According to rev-vdW-DF2, AsGaSe$_2$Te (No. 8) has an average spacing between neighboring layers of 9.421 Å.
At the EAM (force field) level, a (11$\bar{2}$0)-oriented NiFe surface (No. 187) (4.9 Å thin film) shows a surface energy per unit area of 1.8 J m⁻².